Computed values

At the DFT (r2SCAN) level, MnGaAm3S7 (space group P63) shows a states at the Fermi level of 0.47 per eV per atom.
According to DFT (r2SCAN), half-Heusler BiDyPt (remark: 4f levels left out) has a calculated band gap with spin-orbit coupling of 0.00 eV.
According to DFT (r2SCAN), CuRuO<sub>4</sub> (copper ruthenium oxide) (space group Pnc2, No. 30) has a nearest neighbours (Ru–O) of 1.88 Å and a nearest neighbours (Cu–O) of 1.95 Å.
At the DFT (r2SCAN) level, RaPtH<sub>3</sub> (radium platinum hydride) (space group C2/c, No. 15) shows a volume of 16.8 Å³/atom.